Simulation summary

Formula  Case  Functional  Remark  Result
reaction Mo(C6H6)2* → Mo(cyclo[CCHCHCHCHCH])(C6H6)* + H* on Mo(110) precovered with 9.1 NH per nm²  1.75 nm² surface supercell  harmonic transition-state theory on optB88-vdW//rev-vdW-DF2  the same calculation in rev-vdW-DF2 missed its lab check on clean surfaces' barriers; the layer rearranges into a higher form than its reference, and a lower one may exist; the barrier may be too high, as the path starts above the reactants' lowest state; may be too fast, as any rise to the separated fragments isn't counted  log10 of the forward rate constant in s⁻¹ (200 °C) 6.0; log10 of the forward rate constant in s⁻¹ (300 °C) 7.2; log10 of the forward rate constant in s⁻¹ (400 °C) 8.1
reaction Ru(cod)(CO)2* → Ru(cod)(CO)* + CO* on Ru(0001)  cod: 1,5-cyclooctadiene  harmonic transition-state theory on r2SCAN+rVV10//rev-vdW-DF2  the same calculation in rev-vdW-DF2 missed its lab check on barriers  log10 of the forward rate constant in s⁻¹ (200 °C) 8.5; log10 of the forward rate constant in s⁻¹ (300 °C) 9.5; log10 of the forward rate constant in s⁻¹ (400 °C) 10.2; log10 of the backward rate constant in s⁻¹ (300 °C, per site at unit coverages) 7.7